Within HSE06, tetragonal LaY2InN (lanthanum yttrium indium nitride) (P4/mmm, #123) is found to have a DOS near EF (about ±0.4 eV) of 0.330 states/eV per atom.
rhombohedral ordered CdS0.75Se0.125Te0.125 (R3m, #160) was studied in PBEsol, where its lowest zone-center optical phonon frequency (negative if imaginary) equals 16.90 cm^-1, its κl,avg (300 K) equals 4.218 W/m·K, its 300 K lattice thermal conductivity (LTC) transverse to the c axis equals 4.595 W/m·K, its phonon thermal conductivity along the c-axis at 300 K equals 3.465 W/m·K and its average lattice thermal conductivity of the isotopically pure crystal at 300 K equals 4.330 W/m·K.
Within r2SCAN, orthorhombic Cu2ZnSiSe2Te2 (Fmm2, #42) is found to have a conduction-band effective mass of 0.23 m_e.
Within LDA, tetragonal CaNbP (calcium niobium phosphide) (P4/nmm, #129) is found to have a DOS near EF (about ±0.2 eV) of 0.824 states/eV per atom.
rhombohedral AgSn2Sb (silver tin antimonide) (R-3m, #166) was studied in r2SCAN, where its DOS near EF (about ±0.2 eV) equals 0.394 states/eV per atom, its Fermi-surface average of vF equals 10.04 10⁵ m/s, its unscreened plasma energy averaged over polarisation directions equals 7.162 eV, its in-plane Drude plasma frequency equals 6.963 eV, its c-axis unscreened plasma energy equals 7.543 eV and its direction-averaged resistivity scaling figure of merit (ρ0λ) equals 11.79 10⁻¹⁶ Ω m².
ZrGeS3Te (P3m1) (on the lattice of ZrSnS3Te) was studied in rVV10 (remark: without LO-TO splitting), where its highest Γ-point phonon frequency equals 305 cm^-1.
orthorhombic Ca2SnO4 (calcium tin oxide) (Pnma, #62) was studied in evGW0@PBEsol, where its calculated E_gap equals 4.6 eV. Measurements on Ca2SnO4 (Pbam) find a band gap of 5.05 eV.
rhombohedral Mg6SeTe5 (R3, #146) was studied in PBEsol, where its second-order elastic constant C13 equals 27.11 GPa, its second-order elastic constant C33 equals 57.42 GPa, its second-order elastic constant C44 equals 10.33 GPa, its Poisson's ratio (Voigt–Reuss–Hill average) equals 0.360, its polycrystalline longitudinal elastic wave velocity vl equals 3.771 km/s and its isotropic aggregate VS equals 1.763 km/s.
monoclinic PtCo4Pd intermetallic (P2/m, #10) was studied in N12, where its DOS near EF (about ±0.2 eV) equals 0.940 states/eV per atom, its electron spin polarization in an energy window around EF equals -63.80 % and its largest local spin magnetic moment μ_spin equals 1.717 μB.
monoclinic La2Pb2S3OCl2 (Pm, #6) was studied in LDA (remark: doubtful: it includes the strain energy of another functional's geometry), where its LaPbO2Cl–LaPbS2Cl mixing energy (P21/m endmembers as reference) equals 23.12 meV per atom.
Within LDA, hexagonal YHCl2 (P63/mmc, #194) is found to have a directionally averaged hole effective mass (harmonic mean) of 1.503 m_e.
MgYIr2In2 (P-3m1) was studied in PBEsol, where its calculated E_gap equals 0.0 eV.
rhombohedral ZrS2 (zirconium sulfide) (R-3m, #166) (under an applied pressure of 2 GPa) was studied in r²SCAN+D3(BJ), where its length of lattice vector a equals 3.645 Å, its c-axis length equals 17.24 Å, its ρ equals 3.901 g/cm^3, its average nearest-neighbor distance equals 2.551 Å, its distance from sulfur to the closest atom in its first coordination shell equals 2.551 Å and its longest center-to-vertex distance in the S coordination polyhedron equals 2.551 Å. Experiment gives ZrS2 (hexagonal, P-3m1) at ambient pressure a density of 3.87 g/cm³.
Within PET-OMAD-S (machine-learned potential), rhombohedral ordered In0.25Ga0.75P0.5Sb0.5 (R3m, #160) (shear strain of +1.5% between the [11-20] and [1-100] directions) (remark: without LO-TO splitting) is found to have a highest Γ-point phonon frequency of 344 cm^-1.
monoclinic CdAlSiN3 (P21, #4) was studied in PBEsol, where its calculated E_gap equals 2.1 eV.
Within HSE06, rhombohedral Mo2NiAl3 intermetallic (R-3m, #166) is found to have a volume per atom of 14 Å3/atom.